First-principles data

At the HSE06 level, a Te_As-V_Ga pair in zinc-blende GaAs in F4̄3m (charge 0, spin 1, about C3v symmetry, nucleus: As with 4 Ga at 2.45 to 2.47 Å, 4.11 Å from the atom with the most spin, mean of 3 alike) (remark: the ground state is unsure; probably depends on the cell's size) shows a C_Q(⁷⁵As) of 8.33 MHz, an electric field gradient asymmetry parameter of 0.54, an atomic spin population (Voronoi partitioning) of 0.031 electrons, a N_s↑ − N_s↓ in the atom's PAW sphere of 0.001 electrons and a site-projected net spin of p character (PAW sphere) of 0.018 electrons.